Simulation summary

* Co4InS8 (space group F-43m), neutral In-on-S antisite (4-fold site), 26-atom cell: HSE06 average DOS within approximately ±0.4 eV of the Fermi level 0.110 states/eV per atom
* TlHgInBr5Cl (space group P1, No. 1): r²SCAN volume 34.6 A^3/atom
* CuC4N2H4Cl2 (space group C2/m, No. 12), two-dimensional crystal, 3L: r2SCAN+D3(BJ)-ATM electron affinity χ 4.77 eV
* Sn3TeSeS4, two-dimensional crystal: PBEsol+D3(BJ) formation energy -0.34 eV per atom
* Nb14MoRh (space group P4/mmm, No. 123): r2SCAN+SOC average DOS within approximately ±0.4 eV of the Fermi level 1.022 states/eV per atom
* In3GaP4 (space group Pmm2, No. 25), neutral Ga-site vacancy, 32-atom supercell, elemental reference states: PET-OMat-S+D3(BJ) (machine-learned potential) defect formation energy 4.28 eV
* SrMgPtGa2(100) surface (space group Imm2, No. 44), slab thickness = 6.5 Å: r²SCAN ⟨dNN⟩ 2.657 Å, distance between the top and bottom atomic planes of the slab 4.406 Å, minimum interatomic distance 2.445 Å
* Rb2NiF5 (space group P4/mmm): LDA (remark: doubtful: the k-mesh, or the interpolation on it, may be too coarse) highest spin moment of any atom 0.103 μB